Relaxed structures from a DFT study of an O vacancy near the interface of SiO2 on the polar faces of Al0.25Ga0.75N

They can include metastable forms and reference structures, such as a clean host or a free molecule. Learned potentials proposed many of the starting structures, and made any amorphous part.

A periodic cell (Al40Ga118H12N150O145Si66, charge -1, net moment 1 μB), relaxed in HSE06:
531
Lattice="11.0371 11.4701 0 -11.9201 11.4701 0 0.8757 -0.6175 24.9292" pbc="T T T"
N -9.176 8.843 0.449
N -3.007 7.178 0.547
N 2.298 8.831 0.456
N -3.413 18.654 0.456
N -6.858 11.066 0.612
N 4.625 11.065 0.572
N -2.079 4.161 0.693
N 3.297 5.717 0.71
N 0.153 6.441 0.713
N -6.069 7.939 0.714
N 5.43 7.937 0.666
N -2.508 15.625 0.669
N -5.673 16.365 0.724
N 2.857 17.183 0.725
N -0.271 17.913 0.705
N 7.789 10.334 0.831
N 5.794 16.362 0.761
N -1.156 21.039 0.832
N -1.102 1.14 0.926
N 1.036 3.397 0.852
N -0.732 9.557 0.859
N -3.698 10.327 0.879
N -10.037 11.891 0.874
N 1.438 11.881 0.884
N -1.547 12.6 0.934
N -4.69 13.375 0.868
N 6.784 13.38 0.864
N 0.599 14.858 0.851
N -7.779 14.168 0.953
N 3.694 14.16 0.954
Ga -7.392 9.305 1.24
Ga 4.1 9.302 1.203
Ga -3.881 16.882 1.222
Ga -1.614 19.187 1.218
Ga -3.455 5.397 1.284
Ga 1.919 7.026 1.267
Ga -1.188 7.708 1.257
Ga -4.271 8.52 1.347
Ga 7.229 8.517 1.278
Al -10.419 10.069 1.28
Al 1.048 10.061 1.286
Ga 6.351 11.56 1.337
Ga -8.175 12.325 1.326
Ga 3.306 12.314 1.312
Ga -0.758 16.166 1.335
Ga 1.487 18.505 1.27
Ga -2.465 2.394 1.408
Ga 2.792 3.975 1.422
Ga -0.326 4.697 1.351
Al 5.027 6.176 1.354
Al 9.495 10.86 1.422
Ga -5.129 11.562 1.371
Ga -2.903 13.866 1.406
Ga 2.352 15.439 1.432
Al 4.577 17.642 1.393
Al 0.595 1.66 1.462
Al -1.99 10.854 1.456
Al 0.153 13.123 1.466
Ga -6.003 14.645 1.488
Ga 5.467 14.637 1.51
N 5.02 6.219 3.25
N 1.979 7.014 3.241
N -1.199 7.718 3.227
N 7.177 8.485 3.221
N -7.361 9.229 3.234
N 4.118 9.229 3.196
N 1.108 9.98 3.197
N -3.867 16.918 3.206
N -1.625 19.193 3.191
N 0.678 21.456 3.194
N 0.638 1.65 3.32
N -0.303 4.693 3.292
N -3.437 5.445 3.262
N -4.313 8.484 3.283
N -2.025 10.793 3.322
N 9.464 10.8 3.29
N -5.137 11.56 3.314
N 6.343 11.565 3.281
N -8.182 12.327 3.289
N 3.294 12.326 3.28
N 0.194 13.113 3.323
N -2.934 13.875 3.344
N 8.544 13.88 3.344
N -0.735 16.158 3.275
N 4.576 17.687 3.29
N 1.548 18.485 3.252
N 2.818 4 3.351
N -5.997 14.675 3.395
N 5.477 14.677 3.415
N 2.379 15.467 3.362
Al 5.441 7.991 3.833
Ga -1.122 20.975 3.848
Ga 1.041 3.443 3.947
Ga -2.077 4.206 3.941
Al 3.273 5.755 3.888
Ga 0.177 6.484 3.882
Ga -2.957 7.218 3.913
Al -6.048 7.986 3.884
Al 2.397 8.759 3.867
Ga -0.684 9.499 3.872
Ga -3.808 10.276 3.93
Ga 7.677 10.279 3.879
Ga -6.896 11.023 3.928
Ga 4.587 11.022 3.903
Ga -9.96 11.802 3.874
Ga 1.52 11.793 3.874
Ga -1.584 12.594 3.932
Ga 9.892 12.599 3.922
Ga -7.784 14.13 3.937
Ga 0.603 14.905 3.946
Ga -2.514 15.681 3.912
Al -5.581 16.446 3.889
Al 5.887 16.441 3.941
Al 2.833 17.217 3.916
Ga -0.26 17.95 3.861
Ga -3.389 18.69 3.857
Al 1.954 20.23 3.886
Ga -4.698 13.347 3.966
Ga 6.783 13.346 3.965
Ga 3.694 14.122 3.952
N 5.444 8.026 5.733
N 3.247 5.765 5.779
N 0.208 6.459 5.849
N -6.047 8.02 5.789
N 2.425 8.741 5.781
N -0.685 9.508 5.813
N 7.654 10.315 5.819
N -9.964 11.816 5.814
N 1.514 11.801 5.814
N 9.896 12.594 5.85
N -5.565 16.433 5.774
N 5.902 16.434 5.833
N 2.814 17.222 5.815
N -0.224 17.913 5.827
N -3.365 18.706 5.797
N 1.982 20.209 5.809
N -1.118 20.985 5.791
N 1.013 3.455 5.874
N -2.02 4.211 5.883
N -2.94 7.238 5.861
N -3.838 10.304 5.88
N -6.866 11.008 5.888
N 4.621 11.012 5.856
N -1.582 12.577 5.86
N -4.709 13.306 5.895
N 6.776 13.315 5.891
N -7.784 14.121 5.87
N 3.697 14.116 5.886
N 0.579 14.906 5.872
N -2.453 15.679 5.853
Ga 2.809 3.972 6.431
Ga 5.036 6.237 6.441
Al 1.955 6.997 6.416
Ga 7.218 8.514 6.433
Al 4.166 9.253 6.413
Ga 9.451 10.79 6.423
Al 6.357 11.556 6.448
Ga -2.917 13.864 6.447
Al -0.711 16.161 6.44
Al 1.51 18.45 6.419
Ga -1.589 19.205 6.418
Ga 0.638 21.508 6.448
Ga 0.631 1.629 6.461
Al -0.28 4.709 6.454
Ga -3.382 5.454 6.538
Ga -1.157 7.742 6.469
Ga -4.286 8.501 6.507
Al -7.316 9.251 6.455
Ga 1.082 10.02 6.457
Ga -2.026 10.776 6.451
Al -5.136 11.555 6.483
Ga -8.205 12.317 6.473
Ga 3.274 12.305 6.472
Ga 0.197 13.082 6.468
Ga 8.556 13.862 6.481
Ga 5.481 14.642 6.511
Ga -6 14.66 6.472
Ga 2.364 15.422 6.458
Ga -3.819 16.931 6.485
Ga 4.591 17.709 6.515
N -0.282 4.696 8.334
N 1.967 6.99 8.317
N 4.222 9.223 8.304
N 9.472 10.784 8.342
N 6.373 11.574 8.319
N -0.704 16.127 8.319
N 1.524 18.432 8.321
N -1.599 19.219 8.348
N 0.676 1.601 8.398
N 2.854 3.939 8.354
N 5.096 6.211 8.399
N -1.185 7.765 8.409
N 7.212 8.482 8.367
N -7.271 9.225 8.365
N -10.374 10.108 8.414
N 1.094 10.069 8.412
N -2.016 10.758 8.381
N -5.139 11.57 8.374
N 3.245 12.346 8.416
N -8.227 12.362 8.427
N 0.232 13.033 8.405
N -2.918 13.845 8.361
N 8.556 13.845 8.402
N -6.026 14.691 8.422
N 2.401 15.381 8.391
N -3.857 16.899 8.431
N -3.422 5.425 8.49
N -6.386 6.232 8.506
N -4.322 8.47 8.466
N 5.457 14.67 8.466
Ga 0.166 6.49 8.943
Al 3.701 14.127 8.945
Al -7.777 14.158 8.921
Ga -0.29 17.923 8.923
Ga 1.972 20.231 8.911
Ga 1.074 3.431 8.973
Ga -2.034 4.15 9.04
Ga 3.316 5.711 9.003
Al 5.504 7.969 8.995
Ga 2.447 8.785 8.959
Ga -3.796 10.273 8.995
Ga 7.694 10.29 8.995
Ga -6.899 11.041 9.019
Ga 4.632 11.041 8.967
Al 1.528 11.806 9.045
Al -9.949 11.869 9.029
Ga -1.586 12.562 8.964
Ga 9.904 12.564 8.995
Ga -4.689 13.374 9.006
Ga 0.62 14.845 9.024
Ga -2.476 15.628 8.993
Ga 2.865 17.146 9.033
Ga -3.361 18.699 9.041
Ga -1.141 20.999 9.008
Ga -2.942 7.224 9.113
Ga -0.672 9.528 9.086
Ga 6.79 13.319 9.077
Al -5.574 16.42 9.106
Al -6.03 7.997 9.163
Al 5.901 16.396 9.161
N -7.809 14.199 10.756
N 3.67 14.152 10.789
N -0.235 17.929 10.844
N 1.062 3.41 10.886
N 0.221 6.546 10.869
N 5.502 7.963 10.863
N 2.49 8.74 10.912
N -3.77 10.279 10.91
N 7.759 10.275 10.88
N 4.612 11.028 10.885
N -1.6 12.576 10.865
N 9.931 12.607 10.893
N -2.453 15.557 10.898
N 1.952 20.173 10.864
N -1.071 21 10.948
N -2.003 4.085 10.969
N 3.257 5.759 10.975
N -6.938 11.028 10.996
N 1.54 11.811 10.983
N -9.944 11.903 11.026
N 6.839 13.295 11.032
N -4.649 13.376 10.953
N 0.585 14.764 10.962
N 2.795 17.187 11.011
N -3.299 18.668 10.972
N -2.932 7.211 11.053
N -0.644 9.557 11.058
N -5.578 16.392 11.079
N 5.89 16.365 11.132
Al 1.956 7.017 11.209
N -6.109 8.064 11.151
Al 1.472 18.423 11.165
Ga 3.364 12.367 11.35
Ga 0.689 21.527 11.37
Al 0.574 1.697 11.513
Ga -0.218 4.724 11.472
Ga 7.3 8.499 11.536
Al 4.247 9.26 11.461
Ga -2.021 10.817 11.52
Ga -5.112 11.576 11.491
Ga -8.1 12.479 11.49
Al 0.137 12.996 11.537
Al -2.879 13.831 11.524
Al 8.591 13.774 11.546
Ga -0.69 16.122 11.499
Ga 2.801 3.946 11.607
Ga 5.411 14.479 11.601
Ga -6.075 14.555 11.55
Ga 2.339 15.334 11.638
Ga -3.724 16.868 11.618
Ga -3.3 5.379 11.671
Ga -1.129 7.752 11.738
Ga -4.238 8.529 11.682
Al -7.497 9.34 11.696
Ga 1.176 10.005 11.706
Ga 9.48 10.811 11.663
Ga -1.54 19.205 11.676
Ga 5.028 6.27 11.757
Ga 6.416 11.465 11.823
Ga 4.548 17.671 11.825
O -6.852 13.48 13.024
H 2.826 3.845 13.134
O 4.624 9.358 13.125
O 4.726 13.451 13.081
O 0.304 1.932 13.215
O -0.075 5.231 13.227
O -8.537 9.682 13.179
O -0.2 12.498 13.171
O -2.632 13.61 13.223
H 2.397 15.293 13.162
H -1.352 19.316 13.2
H -1.072 7.782 13.275
O 7.208 8.745 13.347
O -5.005 11.374 13.262
O 8.675 13.491 13.292
O -0.539 16.542 13.25
O -3.226 16.708 13.342
O -2.776 5.207 13.422
O 1.562 9.508 13.417
O -3.931 8.922 13.452
O 4.876 6.236 13.597
Si 6.083 9.866 13.643
O -2.38 11.056 13.656
O 4.48 17.565 13.668
Si -1.625 12.574 13.918
Si -3.952 10.429 13.997
Si -1.006 2.093 14.094
Si -1.364 5.232 14.15
Si -1.848 16.667 14.161
Si -6.724 13.76 14.632
Si 2.436 9.315 14.746
Si 4.689 13.782 14.667
O 3.23 7.9 14.842
Si -8.373 9.269 14.763
O -5.542 14.881 14.792
O 5.821 14.961 14.848
O 2.783 19.147 14.842
O -1.121 3.696 14.91
Si 4.104 6.554 14.976
O 3.324 10.653 15.031
Si 3.651 17.801 15.03
O -6.968 9.932 15.14
O 3.191 14.191 15.11
O -8.18 14.264 15.148
O -1.812 17.983 15.139
O 5.934 10.153 15.238
O -1.815 15.447 15.223
O 3.018 5.348 15.26
O 2.495 16.68 15.263
O -1.365 6.296 15.372
O -4.451 10.567 15.538
O -6.356 12.477 15.526
O -1.341 12.909 15.473
O -0.661 1.527 15.596
O 5.069 12.546 15.627
O 0.649 14.7 15.732
O -9.57 9.656 15.803
Si 4.68 10.986 15.832
Si 2.178 15.206 15.839
O 1.239 3.424 15.923
Si 2.807 3.883 15.879
O -3.823 5.625 15.921
Si -5.997 10.953 15.907
O -4.156 17.027 15.876
O 1.467 9.223 16.032
Si -0.915 14.395 16.015
Si -4.816 15.54 16.089
Si 6.602 15.584 16.108
Si -0.257 2.993 16.21
Si -2.965 18.109 16.243
O 5.048 6.65 16.349
O -6.481 6.468 16.416
Si -2.594 6.608 16.379
O 8.627 8.229 16.431
O -1.026 21.156 16.543
O -2.909 8.199 16.569
O 7.755 14.587 16.644
O -3.847 14.445 16.787
O -0.818 9.771 16.958
Si 0.494 20.932 17.101
Si 9.432 9.401 17.209
O -6.007 15.795 17.158
O 5.511 15.689 17.297
O 3.162 3.884 17.429
Si 0.696 9.355 17.393
O 4.431 10.602 17.37
O 8.474 10.704 17.418
O 2.516 15.234 17.404
Si -2.27 9.366 17.523
O -6.334 10.702 17.454
O -0.911 3.25 17.647
O -1.353 14.486 17.583
Si 5.584 5.829 17.663
O -2.449 17.642 17.71
O -2.125 6.116 17.845
O -3.203 10.656 17.837
Si 5.082 17.177 17.774
O 0.612 19.476 17.859
Si -2.496 2.998 18.058
Si -2.896 14.41 18.108
O 0.743 7.934 18.204
O -10.147 10.609 18.204
O 1.334 10.514 18.356
O 6.935 6.324 18.464
O -4.648 6.264 18.616
Si 7.892 11.469 18.745
O 8.363 13.012 18.682
O -2.078 20.45 18.727
Si 3.177 4.679 18.809
O 4.428 5.71 18.795
Si 2.579 16.059 18.769
O 3.879 17.03 18.826
Si 4.746 11.034 18.884
O 6.313 11.382 18.92
O -3.055 13.047 18.947
O 1.303 17.049 18.899
Si -3.492 17.26 18.888
O 1.83 5.557 19.001
Si -3.152 5.731 19.034
O -1.933 8.822 19.014
Si -6.565 11.124 18.984
O -3.038 4.103 19.115
O -7.535 12.425 19.06
O -3.362 15.647 19.063
Si -3.571 11.54 19.165
O 3.933 12.403 19.206
Si 0.906 18.589 19.208
Si 1.293 7.023 19.426
O -5.127 11.595 19.505
Si -10.331 11.124 19.743
O -7.118 9.818 19.788
O 4.357 9.763 19.836
O 3.335 3.471 19.862
Si 1.131 11.057 19.873
O 2.726 14.89 19.863
O 2.165 19.289 19.939
O 2.044 1.189 20.001
O 2.539 7.798 20.098
Si 9.853 9.889 20.07
O 8.519 10.783 20.073
O 11.075 10.941 20.134
O 1.536 12.606 20.101
Si -8.397 13.355 20.086
O -0.401 10.767 20.249
Si 3 13.329 20.166
O -3.017 17.979 20.245
O -0.364 18.465 20.228
Si -1.668 9.778 20.305
O -2.62 6.384 20.403
O -2.901 10.8 20.448
O 0.069 6.726 20.463
Si -8.281 9.125 20.683
Si 3.203 9.108 20.77
O -9.47 10.221 20.769
O 2.053 10.234 20.91
Si -1.765 18.658 21.006
Si -1.343 7.041 21.163
O -1.99 20.249 21.224
O -1.479 8.635 21.41
O -7.589 13.34 21.479
O 3.808 13.404 21.563
O -6.173 11.199 22.14
O 5.353 11.265 22.069
O -7.88 8.659 22.192
O 3.628 8.679 22.283
O -1.823 17.993 22.515
Si -6.686 12.637 22.596
Si 4.767 12.65 22.602
O -1.413 6.422 22.679
O 6.145 8.651 23.147
O 5.357 4.203 23.216
O -5.36 8.64 23.182
O 4.926 15.717 23.213
O 0.004 4.264 23.291
O 2.761 4.712 23.341
O 1.555 7.303 23.266
O -5.48 13.42 23.345
O -0.454 15.788 23.269
O 2.32 16.175 23.349
O 1.118 18.794 23.259
O -1.277 1.919 23.389
O -2.709 4.087 23.398
O -4.106 6.254 23.445
O 7.409 6.272 23.373
O -1.687 13.397 23.365
O 5.948 13.438 23.386
O -3.133 15.571 23.368
O 1.55 0.877 23.505
O 4.689 6.616 23.535
Ga 6.017 10.392 23.499
O 1.107 12.333 23.516
Si 2.272 19.854 23.544
O -2.787 8.326 23.63
Si 2.688 8.373 23.586
O 8.725 8.351 23.558
O -1.162 10.344 23.64
Ga -5.471 10.376 23.564
O 10.341 10.356 23.619
O -3.728 10.903 23.609
O 7.764 10.919 23.558
O 4.207 18.109 23.569
Si -2.957 18.238 23.648
Ga 1.19 5.561 23.689
O 1.975 9.845 23.724
O -9.432 9.878 23.677
O 3.686 12.082 23.746
Ga -4.897 15.192 23.707
Ga 6.567 15.202 23.743
Ga 0.762 17.05 23.682
Si -1.275 3.462 23.808
Si 4.212 5.085 23.84
Si -2.561 6.744 23.761
Si 6.159 7.248 23.821
O -7.805 12.178 23.751
Si -1.701 14.939 23.783
Ga -0.192 0.598 23.879
Si -5.35 7.246 23.872
Ga -0.641 12.055 23.887
Si 3.765 16.561 23.855
Si -2.627 9.855 24.044
Si 8.867 9.872 23.995
Si -9.195 11.43 24.049
Si 2.268 11.398 24.059
H -0.329 20.52 24.742
H 1.933 2.761 24.758
H 0.088 9.034 24.769
H -3.85 12.714 24.775
H 7.627 12.74 24.77
H 1.508 14.216 24.758
H -6.822 13.579 24.87
H 4.681 13.581 24.872
